Calculated properties

| Formula | Space group | System | Functional | Remark | Result |
|---|---|---|---|---|---|
| the reaction PF3* → PF2* + F* on Ni-terminated δ-Ni2Si(100) (axes b < a < c) | - | - | optB88-vdW//rev-vdW-DF2 | not checked against measurements | ΔE_rxn (species adsorbed separately) -0.06 eV |
| sublimation 1/3 Al3(OMe)3Cl6(s) → AlCCl2H3O(g) | - | molecular crystal, space group P21/c, 4 formula units per primitive cell | rev-vdW-DF2 | this method missed its lab check on differences between like compounds; probably too high, as the crystal has no thermal expansion or disorder | entropy change from crystal to vapour at 298 K and a pressure of 1 bar 210 J/(mol K) |
| amorphous InGaZnO4 | - | O atom (bonded to 1 In, 2 Ga and 1 Zn; 3.23 Å from the defect) at an O vacancy holding one H (charge +1; as H on metal; the missing O was bonded to 1 In, 1 Ga and 2 Zn; nearest metals Ga at 2.0 Å, Zn at 2.2 Å, Zn at 2.4 Å, In at 3.0 Å and Ga at 3.1 Å) | HSE06 on r2SCAN geometries | such values missed their lab check; a learned potential made the glass | ¹⁷O C_Q -2.74 MHz |
| diamond-cubic Ge | Fd-3m | Ti on Ge's site, net spin 0 μB at charge 0 and 1 μB at charge -1 | DD-r2SCAN | such values missed their lab check | vertical optical emission energy, conduction band to defect, charge 0 before capture 0.25 eV; vertical optical transition energy for electron ionization at q = -1 0.31 eV; vertical optical emission energy, defect to valence band, charge -1 before capture 0.40 eV; vertical hole photoionization energy of the defect in charge state 0 0.46 eV |
| the reaction Ti(N(CH3)2)3(Cp)* → Ti(N(CH3)2)2(Cp)* + N(CH3)2* on Al-terminated γ-TiAl(110) | - | - | RPBE//rev-vdW-DF2 | may include the slab's own magnetism; the reactant is unbound in this method, so this means little | intrinsic activation energy of the surface step, from the adsorbed reactant 0.90 eV |
| an isolated pair of neutral Tc and Ta atoms | - | lowest electronic state found, classical scattering by the repulsive part of the potential, Ta striking Tc at rest, by laboratory energy | scalar-relativistic r2SCAN | not checked against measurements | Sn at 285 eV 594 eV Å²; Sn at 854 eV 1230 eV Å²; Sn at 2848 eV 2460 eV Å²; Sn at 8544 eV 4170 eV Å² |
| gas-phase reaction Al2(CH3)4Cl2 → 2 Al(CH3)2Cl | - | - | optB88-vdW//PBE0-D3(BJ) | not checked against measurements | enthalpy of dissociation at 298 K 122.5 kJ/mol |
| a-In–Ga–Zn–O with cation ratio In:Ga:Zn = 2:2:1 | - | O atom (bonded to 1 In, 1 Ga and 1 Zn; 3.13 Å from the defect) at interstitial H (charge -1; as H on metal; nearest metals Ga at 1.6 Å, In at 2.5 Å, Zn at 3.3 Å, Zn at 3.3 Å and In at 3.3 Å) | r2SCAN | not checked against measurements; a learned potential made the glass; usually not the lowest form at this charge; without the cell's charged background, about 0.2 eV higher per unit of positive charge; with the core hole its sign may differ | O 1s binding energy shift in the initial-state approximation, relative to the O mean in the pristine film -0.80 eV; initial-state oxygen 1s core-electron binding energy minus that of the same atom without the defect 0.00 eV |
| diffusion of the Si self-interstitial along the coincidence interface of tetragonal MoSi2(110) with N-terminated wurtzite AlN(000-1) | - | matched at 4:9 surface cells, rotated by 0.1°, AlN strained by -2.8% and -3.1% | r2SCAN | this method missed its lab check; an idealized interface | migration activation energy Ea,m parallel to [-111] 1.52 eV; migration energy barrier for the in-plane direction perpendicular to [-111] 1.52 eV; excess migration barrier over bulk for the easiest direction 1.10 eV; migration barrier in the easiest direction minus the bulk's, plus the segregation energy -4.51 eV |
| clean Si(001)-2×1 at an in-plane strain of −1.5% | - | reaction Pb (adatom) + Si (top layer) → Pb (top layer) + Si (adatom) (an adatom's exchange into the top layer), 2.29 nm² cell | RPBE//r2SCAN+rVV10 | not checked against measurements | ΔE_rxn 0.43 eV |
| the gas-phase dissociative ionization e⁻ + Ga(allyl)Me2 → Ga(allyl)Me⁺ + CH3 + 2 e⁻ | - | - | r2SCAN-D4//ωB97X-D3(BJ) | not checked against measurements | thermochemical threshold at 0 K 8.95 eV |
| gaseous SiH2(C2H4) | - | name: (ethylene)dihydridosilicon | ωB97M-V without VV10//ωB97X-D3(BJ) | not checked against measurements | isotropic static electronic polarizability 7.84 Å³ |
| interstitial H near the interface of Si4O5N2 on Si(001) | - | 2.4 Å into the Si from interface 1, bonded to 2 Si at charge +1, bonded to 1 Si at charge -1, Fermi level at the VBM of Si, against H2 molecules | HISS | one site in one model; not checked against measurements | defect formation energy E_f for q = 0 1.67 eV |
| gaseous W(N(CH3)2)Cl4 | - | - | ωB97X-D3(BJ) | - | net dipole moment 4.60 D |
| Si46N32C26H28 model of a-SiCN:H at 21 at% H | - | one N2 molecule, at one cell's bottleneck, in a ring of 9 Si, 4 C and 5 N atoms, centred 1.38 Å from the nearest atom of the undisturbed glass, closest contact N to H 1.92 Å | r2SCAN on r2SCAN+rVV10 geometries | not checked against measurements; the glass is a bond-switching model; for the intact gas, which may also react with the glass | ETS − E_gas for permeation (TS: highest point of the easiest path through the glass, gas: free-gas reference state) 2.66 eV; ETS − E_min for diffusion (TS: highest point of the easiest path through the glass, min: lowest-energy site) 2.18 eV |
| a-In–Ga–Zn–O with cation ratio In:Ga:Zn = 2:1:1 | - | O atom (bonded to 1 Ga and 3 Zn at 1.89 to 2.04 Å), defect-free, quenched sample 4 | r2SCAN | such values missed their lab check; a learned potential made the glass | ¹⁷O C_Q -2.99 MHz; electric-field-gradient (EFG) asymmetry η 0.30 |